- NaSnP in P6₃mc, no. 186: HSE06, on the structure from r²SCAN+rVV10, of the electrons alone, at long wavelengths refractive index in HSE06 2.998, birefringence in HSE06 0.598
- scheelite-type ScVO₄ in I4₁/a, no. 88: DFT (r2SCAN) shear modulus 52 GPa, Young's modulus 143 GPa